Zr2Ni12GaSn11 (space group P-6m2)
functional: PBE
largest spin moment on one atom: 0.160 μB

Ba3FeVO7 (space group I4mm)
functional: PBE+U
largest spin moment on one atom: 4.160 μB

FeSbO4 (space group F222), +2.4% biaxial strain in the (100) plane
functional: r²SCAN+rVV10
largest spin moment on one atom: 3.848 μB

Rb2In2V2O7 (space group P-31m)
functional: PBE+U
largest spin moment on one atom: 1.890 μB

VSi6C7 (space group R3m)
functional: PBE
largest spin moment on one atom: 0.760 μB

NiV2O6 (space group P-1)
functional: BLYP
largest spin moment on one atom: 1.403 μB

Pd2NiCd (space group Pmm2), in the ferromagnetic phase
functional: LDA
largest spin moment on one atom: 0.265 μB

V2FeNi3Ga2 (space group Pn-3m)
functional: PBE
largest spin moment on one atom: 1.530 μB

CaNi2SiO6 (space group Cc)
functional: PBE+U
largest spin moment on one atom: 1.970 μB

LiNbV2O8 (space group Pmmn)
functional: PBE+U
largest spin moment on one atom: 0.000 μB

NaMnF4 (space group P21/c), +3% biaxial strain in the (001) plane
functional: PBE
largest spin moment on one atom: 3.687 μB
energy relative to the unstrained cell: 4.163 meV/atom
mean in-plane stress, positive in tension: 1.959 GPa
experimental value: unstrained NaMnF4 (P21/c): ordered moment = 3.52 μB (for Mn, neutron diffraction)

LiNbO3-type InFeO3, +2% (11-20) biaxial strain, out-of-plane dimension fixed
functional: r²SCAN
remark: not the ground state
largest spin moment on one atom: 4.130 μB
energy relative to the unstrained cell: 9.446 meV/atom
mean in-plane stress, positive in tension: 6.705 GPa